Calculations on the neutral point defect V_P (next to 1 Al, 1 Ga and 2 In) in InGaAlP3 (Cm) (biaxial ε∥ = +1.6%, (100) plane in the ordered lattice's basis, cell size 36 atoms) with DFT (PBEsol) (remark: doubtful) yield a total spin magnetic moment of the cell of 0.441 Bohr magnetons and a largest atomic spin magnetic moment of 0.061 Bohr magnetons.
With HSE06 hybrid DFT, we obtain for the neutral point defect V_Se in a sheet of hafnium diselenide (HfSe2) (36-atom supercell) (remark: doubtful) a total spin magnetic moment of the cell of 0.000 Bohr magnetons.
Calculations on the point defect P_Se (site 3 of 4) in ordered In0.5Ga0.5Se (P3m1) (dopant: P, 25%) with PBE+D3(BJ) (remark: doubtful) yield a total spin magnetic moment of the cell of 0.245 Bohr magnetons and a largest atomic spin magnetic moment of 0.064 Bohr magnetons.
With vdW-DF-C09, we obtain for a neutral Sb vacancy (site 3 of 3) in BiSb3SeTe5 (Cm) (30-atom cell) (remark: doubtful) a total spin magnetic moment of the cell of 0.000 Bohr magnetons and a largest atomic spin magnetic moment of 0.000 Bohr magnetons.
With revPBE+D3, we obtain for I substituting for S in Ga4TeSSe2 (P3m1) (1 in 4) (remark: doubtful) a total spin magnetic moment of the cell of 0.106 Bohr magnetons and a largest atomic spin magnetic moment of 0.016 Bohr magnetons.
Calculations on the neutral point defect Zn_Ga in MgZnGa4O8 (F-43m) (28-atom supercell) with DFT (PBE) yield a total spin magnetic moment of the cell of 0.999 Bohr magnetons and a largest atomic spin magnetic moment of 0.119 Bohr magnetons.
With revPBE, we obtain for the neutral point defect V_Mg in ordered Mg0.5Cd0.5F2 (P4/mmm) (24-atom supercell) a total spin magnetic moment of the cell of 1.974 Bohr magnetons and a largest atomic spin magnetic moment of 0.129 Bohr magnetons.
Calculations on the point defect S_As (site 1 of 3) in B3As2Sb (Cm) (sublattice concentration 1/12) with DFT (PBE) yield a total spin magnetic moment of the cell of 0.999 Bohr magnetons and a largest atomic spin magnetic moment of 0.301 Bohr magnetons.
With DFT (PBE), we obtain for the neutral point defect V_In (site 2 of 5) in In5GaN6 (P3m1) (36-atom supercell) a total spin magnetic moment of the cell of 3 Bohr magnetons and a largest atomic spin magnetic moment of 0.485 Bohr magnetons.
Calculations on a neutral Br vacancy in NaBiAsBr (R3m) (28-atom cell) with r2SCAN+D3(BJ) yield a total spin magnetic moment of the cell of 0.995 Bohr magnetons and a largest atomic spin magnetic moment of 0.076 Bohr magnetons.
Calculations on the point defect Bi_Ge (site 2 of 3) in ordered Si1.5Ge1.5N4 (Pm) (sublattice concentration 1/6) with PW91 (remark: doubtful) yield a total spin magnetic moment of the cell of 0.500 Bohr magnetons and a largest atomic spin magnetic moment of 0.093 Bohr magnetons.
With DFT (PBEsol), we obtain for V substituting for W in WMoO6 (P4/nmm) (1 in 4) (remark: doubtful: the moment doesn't fit the electron count, so bands are partly filled on this k-mesh) a total spin magnetic moment of the cell of 0.556 Bohr magnetons and a largest atomic spin magnetic moment of 0.080 Bohr magnetons.
Calculations on the point defect Cd_Li in LiRhO2 (I41/amd) (sublattice concentration 1/8) with DFT (PBE) (remark: doubtful) yield a total spin magnetic moment of the cell of 0.098 Bohr magnetons and a largest atomic spin magnetic moment of 0.031 Bohr magnetons.
With r2SCAN meta-GGA, we obtain for the neutral point defect V_Sb (next to 1 Al and 3 Ga) in GaAl2Sb3 (P3m1) (24-atom supercell) (remark: doubtful) a total spin magnetic moment of the cell of 0.363 Bohr magnetons and a largest atomic spin magnetic moment of 0.034 Bohr magnetons.
Calculations on the neutral point defect V_In in InGa2P3 (I-4m2) (30-atom supercell) with DFT (PBEsol) yield a total spin magnetic moment of the cell of 1.062 Bohr magnetons and a largest atomic spin magnetic moment of 0.090 Bohr magnetons.
With revPBE+D3(BJ), we obtain for the neutral point defect V_In (site 1 of 3) in ordered In0.75Ga0.25N (P3m1) (32-atom supercell) a total spin magnetic moment of the cell of 2.933 Bohr magnetons and a largest atomic spin magnetic moment of 0.247 Bohr magnetons.